First-principles data

Zr4AlGe [P-6m2] was studied in PET-OMAD-S (machine-learned potential), where its lowest q = 0 optical phonon frequency ν_opt (minus sign if imaginary) equals 100.5 1/cm.